Calculated properties

(010) PdCs$_{4}$Te$_{2}$Br$_{2}$ surface (Cmmm, orthorhombic) by r2SCAN+rVV10 => γ$_{surf}$ 0.35 J/m²
(10-10) AlBe$_{2}$AgO$_{4}$ surface (P-3m1, trigonal) by r2SCAN+rVV10 => γ$_{surf}$ 1.48 J/m²
PbGd2ZrO7 (Imma), (101) surface by r2SCAN meta-GGA (remark: may be polar) => γ$_{surf}$ 1.03 J/m²
(100) InOs$_{4}$Sc$_{5}$ surface (P4/m, tetragonal) by r2SCAN meta-GGA => γ$_{surf}$ 1.81 J/m²